Calculated properties

compound; case; functional; remark; infrared intensity per cell for polarization perpendicular to the surface [km/mol]
amorphous SiO2 surface model (OH coverage = 4.1 nm⁻²); "band of the rock of CH3 bonded to N (mixed with the rock of CH3 bonded to C; the lower in wavenumber of 2 such; 3 modes per cell) at the reacting site before the step O-H* + (O)2Hf(NEtMe)2* → (O)3Hf(NEtMe)* + HNEtMe (earlier: Hf(NEtMe)4 binds at O-H and loses NEtMe as HNEtMe, then the grafted group loses NEtMe as HNEtMe to another O-H), 1.5 nm² cell"; PBEsol; "not checked against measurements; one small patch, and a learned potential made the glass"; 5.3